First-principles data

BaLiMg2 (P4/mmm)
functional: DFT-PBEsol
remark: without LO-TO splitting
top optical phonon: 202 cm⁻¹

IrNiCu (I4mm)
functional: hybrid DFT (HSE06)
remark: without LO-TO splitting
top optical phonon: 262 cm⁻¹